r²SCAN run on α-P3N5 [C2/c] finished: dimensionless Fröhlich hole–LO-phonon coupling strength = 1.8, electron polaron coupling constant α = 2.0
r²SCAN run on orthorhombic MgSnN2 finished: dimensionless Fröhlich hole–LO-phonon coupling strength = 1.1, electron polaron coupling constant α = 0.43